Computed values

Calculations on interstitial H near the interface of Al2O3 on cation-terminated In0.5Ga0.5As(001) (0.1 Å into the amorphous Al2O3 from interface 1, the upper cation-terminated (001) face of In0.5Ga0.5As against Al2O3, bonded to 1 O at charge +1, bonded to 1 O at charge -1) with r2SCAN (remark: one site in one model; one charge is only metastable; the H stays a proton, with its electrons on the stack's own atoms; the same calculation in HSE06 missed its lab check) yield a transition level above valence band of In0.5Ga0.5As (0/-1) of 0.66 eV.